First-principles data

Within r2SCAN+rVV10, a Zn3Cs2S4(001) slab in #72 (remark: may be polar) is found to have a surface formation energy of 1.19 J/m2.
V_C^0 in TaZr2C2 in #15 (C-rich growth conditions) was studied in r2SCAN, where its E_f equals 2.69 eV.
Within PBEsol, a ZnZr3(101) slab in #139 is found to have a surface formation energy of 1.90 J/m2.
Hf4InN3 in #194 was studied in r2SCAN, where its formation energy equals -1.55 eV per atom.
Within r2SCAN+rVV10, Bi2Sr2Se5 in #62 is found to have a V/N of 29.4 Å3/atom.
V_Te^0 in GaSiTe in #166 (Te-rich growth conditions) was studied in r2SCAN, where its E_f equals 2.50 eV.
Bi7Cu16VO32 in C2 was studied in r2SCAN+U, where its V/N equals 11.2 Å3/atom.
Within r2SCAN, CoThGe in #62 is found to have a bulk elastic modulus of 96 GPa.
Within r2SCAN, a ThSbSe(110) slab in #129 is found to have an E_vac − EF of 3.50 eV.
Within r2SCAN, FeCu3Se4 in #215 is found to have a formation energy of -0.30 eV per atom.
In2TiZr9 in #123 was studied in r2SCAN, where its net magnetization equals 0.00 μ_B/atom.
In2Ca2S5 in #164 was studied in r2SCAN+rVV10, where its bulk elastic modulus equals 43 GPa.
HoTeI in #59 was studied in r2SCAN+D4 (remark: 4f moments left out), where its net magnetization equals 0.00 μ_B/atom.
Hf4NaN5 in #87 was studied in r2SCAN, where its mass density equals 11.57 g/cm³, its ΔE vs. competing phases equals 21 meV atom⁻¹, its atomisation energy per atom equals 6.79 eV per atom and its electronic density of states at the Fermi level N(EF) equals 0.20 per eV per atom.
a PtNi6Hf2(20-1) slab in #12 (spin polarization neglected) was studied in r2SCAN, where its surface formation energy equals 2.19 J/m2.
Within r2SCAN, a V5GeSi2(112) slab in #140 is found to have an E_vac − EF of 3.87 eV.
Within G0W0@r2SCAN, CdMg4Te5 in #156 is found to have a calculated G0W0 band gap of 2.99 eV.
Within r2SCAN, Ti2FeIrSb2 in I-42d is found to have a Wulff-averaged surface energy of 1.68 J/m2, a flatness of the Wulff polyhedron of 1.01, an elongation of the equilibrium crystal shape of 1, an equilibrium crystal shape (ECS) sphericity Ψ of 0.96 and an energy of formation for a particle 5 nanometres in size of -0.385 eV per atom.
an Al3FeMn2(113) slab in #123 was studied in r2SCAN, where its r2SCAN E_ads(NH3, molecular) equals -1.09 eV.
Within r2SCAN, NiTaGe in #62 is found to have an rms group velocity of electrons at the Fermi energy of 3.22 10⁵ m/s, a ħω_p,a of 3.38 eV, a ħω_p,b of 2.60 eV and a Drude plasma frequency for E ∥ c of 2.63 eV.
BaNi12B6 in R-3m was studied in LDA, where its elastic shear modulus equals 105 GPa and its Young modulus equals 267 GPa.
Cu3AsTe4 in #31 was studied in r2SCAN, where its elastic shear modulus equals 22 GPa and its Young modulus equals 58 GPa.
Cd4TeSe2S in I-42m was studied in r2SCAN+rVV10, where its net magnetization equals 0.00 μ_B/atom.
a CoDySi2(001) slab in #63 (spin polarization neglected) was studied in r2SCAN, where its surface formation energy equals 1.60 J/m2.